Simulation summary

We ran r²SCAN on a Ga atom (bonded to 5 O; 3.71 Å from the defect) at an O vacancy (charge 0; the missing O was bonded to 1 In and 2 Ga; nearest metals In at 1.7 Å, Ga at 1.8 Å, Ga at 2.8 Å, Ga at 3.1 Å and In at 3.3 Å) in a-InGaO (In:Ga = 1:2) (remark: such values missed their lab check; a learned potential made the glass; includes a lasting rearrangement of the glass) and found that its ⁷¹Ga quadrupolar coupling constant C_Q is 24.9 MHz and its η_Q is 0.04.

When the reaction PH3(g) + CH3* → PH2* + CH4(g) (exchange with a surface group; the molecule's H atom bonds to the surface group's C atom, and the rest of the molecule stays on the surface) at a surface Al atom on otherwise bare AlSb(110) (a neighbouring Sb bears H, 1.61 nm² cell) is calculated with HSE06-D3(BJ)//r2SCAN+rVV10 (remark: not checked against measurements), the adsorption energy prior to reaction, negative for binding is -1.25 eV, the energy of reaction between isolated reactants and isolated products is -0.45 eV, the E(adsorbed products) − E(separated reactants), before desorption is -0.75 eV and the product desorption energy is 0.30 eV.

When Cl on C's site next to vanadium (V, which isn't a vacancy) on Si's site in 4H-SiC in P63mc (4H polytype, charge +2, spin 1, on the quasi-cubic site of C and the quasi-cubic site of Si, about C3v symmetry, nucleus: Si with 4 C at 1.84 to 1.91 Å, 3.17 Å from the atom with the most spin, mean of 6 alike) is calculated with HSE06, the Voronoi spin population of the atom is 0.004 electrons, the s-orbital spin population in the atom's PAW sphere is 0.001 electrons and the integrated p spin density inside the atomic PAW sphere is 0.001 electrons.

When yttrium replacing hafnium neighboring zirconium replacing hafnium in ferroelectric orthorhombic HfO2 (charge 0, spin 1/2, about C1 symmetry, nucleus: Zr with 7 O at 2.04 to 2.25 Å, part of the defect, 4.38 Å from the atom with the most spin) is calculated with r2SCAN on HSE06 geometries (remark: the electron may be partly the host's own), the Voronoi spin population of the atom is 0.000 electrons.

We ran r2SCAN+rVV10 on the reaction B(CH3)3(g) → B(CH3)2* + CH3* (dissociative adsorption; the two halves go to the two atoms of one dimer) at whichever two nearby dimer atoms give the lowest path (bare Ge and bare Ge) on clean germanium (001) surface with a 2×1 reconstruction (2.56 nm² cell) and found that its B–Ge distance for the bond formed in the reaction, in the product is 2.07 Å and its C–Ge distance for the bond formed in the reaction, in the product is 1.97 Å.

We ran r2SCAN on r2SCAN+rVV10 geometries on one CO2 molecule in borosilicate glass (BSG) with 4 B atoms per 15 Si atoms (Si30B8O72 cell) (remark: not checked against measurements; the glass is a bond-switching model) and found that its median of E_TS − E_gas for permeation over 5 cells (TS: highest point of the easiest path through the glass, gas: free-gas reference state) is 1.06 eV.

When the band of the torsion of OH bonded to Si (one mode per cell) at the reacting site before the step O-Hf(OMe)3* → O-HfH(OMe)2* + H2C=O (earlier: Hf(OMe)4 monomer binds at O-H and loses OMe as MeOH) on (101)-oriented alpha-cristobalite SiO2 with 4.9 Q3 Si-OH surface sites per nm² (1.6 nm² cell) is calculated with r2SCAN+rVV10 (remark: not checked against measurements), the IR intensity per cell with the field normal to the surface is 6.1 km/mol.

We ran r²SCAN on La on Hf's site next to N on O's site in HfSiO4 in I41/amd (charge 0, Cs symmetry, atom: the defect's N, with 1 Si, 1 Hf and 1 La as neighbours) and found that its ω_E (stiffest axis, all other atoms clamped) is 753 cm⁻¹, its middle principal Einstein frequency of the atom with the rest of the lattice held fixed is 399 cm⁻¹ and its Einstein wavenumber along the softest principal axis (all other atoms fixed) is 261 cm⁻¹.